Computed values

At the HSEsol level, Mo5NbW4 [P4/mmm] shows an electronic DOS in a window of about ±0.2 eV centered on the Fermi energy of 0.475 states/eV per atom. At the OFR2 level, CoGe2Zr3(100) [Pnma] (t_film = 10.6 Å) shows a WF of 3.96 eV. According to r2SCAN+rVV10, ordered AlP0.6As0.2Sb0.2(11-20) [R3m] (t_film = 6.0 Å) has a CBM depth below vacuum of 5.05 eV. According to PBEsol, LaPt4Zn2Al [R-3m] has an electronic DOS in a window of about ±0.4 eV centered on the Fermi energy of 0.434 states/eV per atom. At the TASK level, calcium iridate [R-3] shows an electronic DOS in a window of about ±0.2 eV centered on the Fermi energy of 0.297 states/eV per atom, a spin polarisation in the vicinity of the Fermi level of -55.26 % and a maximum atom-resolved spin moment of 0.630 μ_B. According to PBEsol, HgTb(110) [Pm-3m] (t_film = 10.4 Å) has a net magnetization of 2.90 Bohr magnetons per atom. At the HSE06 level, tin ditelluride(10-11) [P-3m1] (t_film = 9.3 Å) shows a WF of 4.94 eV. At the r2SCAN+SOC level, Re substituting for Si in C40 CrSi2 [P6222] (1 in 18) (remark: doubtful: it includes the strain energy of another functional's geometry) shows an energy of substitution of 3.02 eV. According to r2SCAN, AgAuSn2(001) [P21/m] (t_film = 7.0 Å) has an electronic DOS in a window of about ±0.2 eV centered on the Fermi energy of 0.410 states/eV per atom. According to revTPSS, wurtzite aluminum monophosphide(11-20) [P63mc] (t_film = 7.7 Å) has an ionization potential (IP) of 5.90 eV. According to SOGGA, AsCoCuLuP [C2221] (remark: doubtful: it includes the strain energy of another functional's geometry) has a LuCuCoP2–LuCuCoAs2 mixing energy (I-4m2 endmembers as reference) of 8.231 meV per atom. According to PET-OMat-S+D3(BJ) (machine-learned potential), Pt4Ag2SeS5 [Cm] has a K0 of 78 GPa.